Calculated properties

r²SCAN+rVV10 predicts that a C atom (in a molecule with no bond to the surface; bonded to H and 2 N) of intact adsorbed imidazole on amorphous SiO2 with 4.1 Si-CH3 groups/nm² (coverage 0.69 per nm²) (remark: one small patch, and a learned potential made the glass) has a C–H bond length of 1.08 Å, a minimum C–N bond length of 1.31 Å, a C-N bond length (max) of 1.36 Å and a Δz above the uppermost heavy atom of the adsorbate-free surface of -1.7 Å.